Calculated properties

r²SCAN run on LiSi3B6 [Cmce] finished: cell volume per atom = 11.0 Å3/atom
HSE run on MgCd(CN2)2 [R-3m] finished: ΔE_f = -0.25 eV atom⁻¹
r²SCAN run on Na2Ca2N [P-3m1], spin-orbit: if heavy finished: electrical resistivity due to phonon scattering at 300 K along the least resistive direction = 4.36 μΩ-cm, ratio of the resistivity along the least conductive direction to that along the most conductive = 36.75, electrical resistivity due to phonon scattering at 77 K in the Ziman approximation, using r2SCAN with any correction for spin-orbit interaction = 1.04 μΩ-cm, r2SCAN phonon-limited temperature coefficient of resistivity α at 300 K with any correction for spin-orbit coupling = 0.369 % per K, Drude momentum relaxation time of electrons at 300 K in r2SCAN, with any spin-orbit coupling correction included = 44.9 fs, plasma frequency (r2SCAN, with any SOC correction) = 4.11 eV
r2SCAN+rVV10 run on PtGeTe [Pca2_1] finished: calculated band gap E_g = 0.18 eV
r2SCAN+rVV10 run on TlYTe2 [R-3m] finished: net magnetization = 0.00 μB per atom
r2SCAN with independent particles and HSE06's gap, at long wavelengths run on KNbO2 [P6_3/mmc] finished: static birefringence Δn (IPA) = 0.844, index of refraction n(λ → ∞) at the independent-particle level = 2.71
r²SCAN run on Zr8N9 [P-31m] finished: net magnetization = 0.00 μB per atom
GGA-PBEsol run on ZrNb3Zn [P4mm] finished: ρ_calc = 8.18 g cm⁻³, decomposition energy ΔE_d (compound minus competing phases) = 33 meV per atom, electronic DOS g(E_F) = 0.98 per eV per atom
PBE0, of the electrons alone, at long wavelengths run on Sr2Ta2O7 [Fd-3m] finished: birefringence = 0.000, refraction index = 2.046
r2SCAN+rVV10 run on Cd2ZnAsI3 [Pm] finished: maximum directional lattice thermal conductivity at 300 K from the Boltzmann transport equation with r2SCAN = 0.79 W/m-K
r²SCAN run on Cd2HfNbO6 [R-3] finished: cell volume per atom = 15.6 Å3/atom
r²SCAN run on ZnBeS2 [I-42d], (102) surface finished: surface energy γ = 0.60 J m-2